TiHf₂S₅Se (No. 8) was studied in M05-2X, where its calculated minimum direct band gap equals 3.799 eV.
RbLuTe₂ (No. 194) was studied in CAM-B3LYP+SOC, where its calculated minimum direct band gap equals 5.137 eV, its Voigt–Reuss–Hill shear modulus equals 18.60 GPa, its Young's modulus (Voigt–Reuss–Hill average) equals 46.25 GPa, its elastic constant C11 equals 57.85 GPa, its elastic constant C12 equals 18.24 GPa and its elastic constant C13 equals 16.02 GPa.
Within DFT-HSE06, Mg4Sn3S7 (Imm2) is found to have a calculated minimum direct band gap of 1.104 eV.
Within AM05, Ag₂SnS₂Te (No. 36) (+1% [100] uniaxial strain) (remark: doubtful: the gap is so narrow that the bands may be crossed or inverted) is found to have a calculated minimum direct band gap of 0.074 eV.